DFT results

Compound, Space group, System, Method, Remark, Result
tetragonal CuSe3, "P4/mmm, no. 123", -, PBE, doubtful, density of states within about 0.2 eV of the Fermi level 0.362 states/eV per atom; mean Fermi velocity 11.69 10⁵ m/s
HfNb, Pm-3m, -, PBEsol, -, density of states within about 0.2 eV of the Fermi level 1.886 states/eV per atom; mean Fermi velocity 4.330 10⁵ m/s; energy relative to the C2/m structure -61.48 meV/atom
orthorhombic Pt2SnSi, "Pmn21, no. 31", +1% biaxial strain in the (001) plane, PBE, -, density of states within about 0.2 eV of the Fermi level 0.293 states/eV per atom
Pt2NiCuAl5, P3m1, -, MS2, -, density of states within about 0.2 eV of the Fermi level 0.509 states/eV per atom
trigonal Ta3NbP4, "P3m1, no. 156", -, LAK, doubtful, density of states within about 0.2 eV of the Fermi level 0.420 states/eV per atom
orthorhombic Sr2GaAl2Ge, "Pmm2, no. 25", -0.75% biaxial strain in the (100) plane, PW91, -, density of states within about 0.2 eV of the Fermi level 0.339 states/eV per atom
NaGaSSe, -, 2D sheet, PBEsol+D3(BJ), -, density of states within about 0.2 eV of the Fermi level 1.150 states/eV per atom
tetragonal LaAgPb5, "P4/mmm, no. 123", +1.5% biaxial strain in the (001) plane, PBEsol, -, "density of states within about 0.2 eV of the Fermi level 0.447 states/eV per atom; mean in-plane stress, positive in tension 0.573 GPa"
trigonal TiVNbN3, "P3m1, no. 156", -, PBE, -, density of states within about 0.2 eV of the Fermi level 0.581 states/eV per atom
orthorhombic ZrTi2Si2Ge, "Cmmm, no. 65", +0.75% uniaxial strain along [100], rSCAN, -, "density of states within about 0.2 eV of the Fermi level 0.497 states/eV per atom; energy relative to the unstrained cell 0.460 meV/atom; uniaxial stress, positive in tension 1.180 GPa"
monoclinic AuAg, "Pm, no. 6", +0.75% shear strain between [010] and [001], PBEsol, -, density of states within about 0.2 eV of the Fermi level 0.258 states/eV per atom; energy relative to the unstrained cell 0.081 meV/atom; shear stress 0.198 GPa
orthorhombic AuCuSn8, "C222, no. 21", -1% uniaxial strain along [100], PBE, -, density of states within about 0.2 eV of the Fermi level 0.436 states/eV per atom
B2 MnRh, -, -, PBE, -, density of states within about 0.2 eV of the Fermi level 0.797 states/eV per atom; mean Fermi velocity 3.888 10⁵ m/s; spin polarisation near the Fermi level 80.58 %; shear modulus (Hill average) 86.50 GPa; Young's modulus (Hill average) 224.6 GPa; elastic constant C11 267.9 GPa
hexagonal Ga2NP, "P-6m2, no. 187", on the lattice of Al2NP, rVV10, -, density of states within about 0.2 eV of the Fermi level 0.098 states/eV per atom
orthorhombic ZrTaSi2, "Pmm2, no. 25", -, PBE, "doubtful: the average over energy may be far from the value at the Fermi level itself, and can even change the other way", density of states within about 0.2 eV of the Fermi level 0.541 states/eV per atom
Fe2Co7Pt, P3m1, -, PBE, -, density of states within about 0.2 eV of the Fermi level 1.067 states/eV per atom; spin polarisation near the Fermi level -67.96 %; largest spin moment on one atom 2.509 μB
orthorhombic NiAl2, "Immm, no. 71", +2.4% shear strain between [010] and [001], PBE, -, density of states within about 0.2 eV of the Fermi level 0.269 states/eV per atom; mean Fermi velocity 7.653 10⁵ m/s; energy relative to the unstrained cell 2.615 meV/atom; shear stress 2.591 GPa
tetragonal TiZrN2, "P4/mmm, no. 123", at 2 GPa, PBE, -, density of states within about 0.2 eV of the Fermi level 0.421 states/eV per atom; mean Fermi velocity 7.248 10⁵ m/s
CuSe, F-43m, -, PBEsol, -, density of states within about 0.2 eV of the Fermi level 0.779 states/eV per atom; mean Fermi velocity 5.460 10⁵ m/s
HfZr4C2N3, R-3m, +3.6% uniaxial strain along [0001], PBE, -, "density of states within about 0.2 eV of the Fermi level 0.267 states/eV per atom; energy relative to the unstrained cell 18.17 meV/atom; uniaxial stress, positive in tension 12.94 GPa"
orthorhombic Fe2PtCo, "Pmmm, no. 47", on the lattice of Fe2PtPd, r2SCAN, -, density of states within about 0.2 eV of the Fermi level 0.859 states/eV per atom; mean Fermi velocity 3.324 10⁵ m/s; spin polarisation near the Fermi level -70.32 %; largest spin moment on one atom 3.126 μB
V2PtNiSi2, R3m, -, PBEsol, -, density of states within about 0.2 eV of the Fermi level 0.928 states/eV per atom; spin polarisation near the Fermi level 87.69 %; largest spin moment on one atom 1.180 μB
NbW2Mo, P2/m, +2% biaxial strain in the (001) plane, AM05, -, "density of states within about 0.2 eV of the Fermi level 0.425 states/eV per atom; mean Fermi velocity 7.663 10⁵ m/s; energy relative to the unstrained cell 17.25 meV/atom; mean in-plane stress, positive in tension 8.600 GPa"
orthorhombic Fe2Ni2O, "Cmmm, no. 65", +1.5% uniaxial strain along [001], PBEsol, -, "density of states within about 0.2 eV of the Fermi level 0.728 states/eV per atom; spin polarisation near the Fermi level -56.79 %; largest spin moment on one atom 2.917 μB; energy relative to the unstrained cell 1.235 meV/atom; uniaxial stress, positive in tension 2.539 GPa"
hexagonal Ti3Pb, "P63/mmc, no. 194", on the lattice of Ti3Sn, LAK, -, density of states within about 0.2 eV of the Fermi level 0.937 states/eV per atom
orthorhombic HfTa2Ge6, "C222, no. 21", -2% biaxial strain in the (100) plane, SCAN, -, density of states within about 0.2 eV of the Fermi level 0.240 states/eV per atom
monoclinic Ta2TiVC4, "P2/m, no. 10", -, PBE, -, density of states within about 0.2 eV of the Fermi level 0.399 states/eV per atom
NiAs-type TiSe, P63/mmc, -, revPBE, -, density of states within about 0.2 eV of the Fermi level 0.667 states/eV per atom; mean Fermi velocity 2.522 10⁵ m/s
tetragonal TiNbRu4Al2, "P4/mmm, no. 123", +2% biaxial strain in the (001) plane, PBEsol, -, "density of states within about 0.2 eV of the Fermi level 0.625 states/eV per atom; energy relative to the unstrained cell 13.57 meV/atom; mean in-plane stress, positive in tension 7.924 GPa"
cubic CdZrO3, "Pm-3m, no. 221", -, LDA, -, density of states within about 0.2 eV of the Fermi level 0.249 states/eV per atom
hexagonal BaAu5, "P6/mmm, no. 191", +3% uniaxial strain along [1-100], r2SCAN, "doubtful: the k-mesh, or the interpolation on it, may be too coarse", density of states within about 0.2 eV of the Fermi level 0.431 states/eV per atom
cubic Ni2VSb, "Fm-3m, no. 225", -, PBE, -, density of states within about 0.2 eV of the Fermi level 1.066 states/eV per atom; mean Fermi velocity 2.027 10⁵ m/s; spin polarisation near the Fermi level 57.67 %; largest spin moment on one atom 1.432 μB